First-principles data

Calculations on hexagonal InN$_{6}$Sc$_{5}$ (space group P$\bar{6}$m2, no. 187) with DFT-r2SCAN yield a ρ of 4.276 g/cm^3, a mean NN distance of 2.153 angstrom, a cell parameter a of 3.729 angstrom, a c-axis lattice parameter of 13.66 angstrom and an avg. NN distance at the Sc site (4 neighbors) of 2.173 angstrom.
Calculations on hexagonal In$_{2}$O$_{6}$SnZn (space group P$\bar{6}$m2, no. 187) with DFT-PBEsol yield a ρ of 6.644 g/cm^3, a mean NN distance of 2.042 angstrom, a cell parameter a of 3.522 angstrom, a c-axis lattice parameter of 11.86 angstrom and an avg. NN distance at the Zn site (3 neighbors) of 2.034 angstrom.
Calculations on hexagonal TaTe$_{2}$ (space group P6$_{3}$/mmc, no. 194) with PBE+D3(BJ) yield a ρ of 9.438 g/cm^3, a mean NN distance of 2.785 angstrom, a cell parameter a of 3.616 angstrom, a c-axis lattice parameter of 13.55 angstrom and an avg. NN distance at the Te site (3 neighbors) of 2.785 angstrom. In experiments on TaTe2 (phase not stated), the density is 9.4 g/cm³ (monoclinic).
Calculations on trigonal Ba$_{3}$O$_{9}$Sn$_{2}$Ti (space group P$\bar{3}$m1, no. 164) with DFT-PBEsol yield a ρ of 6.871 g/cm^3, a mean NN distance of 2.183 angstrom, a cell parameter a of 5.765 angstrom, a c-axis lattice parameter of 7.063 angstrom and an avg. NN distance at the Ti site (6 neighbors) of 1.974 angstrom.
With DFT-r2SCAN, we obtain for Fe2Sb (space group P4/nmm) a ρ of 7.949 g/cm^3, a mean NN distance of 2.550 angstrom, a cell parameter a of 4.020 angstrom, a c-axis lattice parameter of 6.035 angstrom and a mean first-shell distance at the Fe site of 2.677 angstrom.
Calculations on Ti8Mo4CN3 (space group P-3m1) with DFT-r2SCAN yield a ρ of 6.476 g/cm^3, a mean NN distance of 2.279 angstrom, a cell parameter a of 2.921 angstrom, a c-axis lattice parameter of 28.48 angstrom and an avg. NN distance at the Ti site (3 neighbors) of 2.078 angstrom.
Calculations on monoclinic MoSe$_{6}$Zr$_{2}$ (space group C2/m, no. 12) with rVV10 (remark: not the ground state) yield a ρ of 5.725 g/cm^3, a mean NN distance of 2.664 angstrom, a cell parameter a of 19.16 angstrom, a cell parameter along the b axis of 3.682 angstrom, a c-axis lattice parameter of 6.186 angstrom and a conventional-cell β of 90.15 degrees.
Calculations on monoclinic HfO$_{4}$Si (space group P2$_{1}$/c, no. 14) with DFT-PBEsol yield a ρ of 7.552 g/cm^3, a mean NN distance of 1.826 angstrom, a cell parameter a of 5.304 angstrom, a cell parameter along the b axis of 4.544 angstrom, a c-axis lattice parameter of 5.278 angstrom and a conventional-cell β of 110.7 degrees. Measurements on HfO4Si (phase not stated) find a density of 6.97 g/cm³.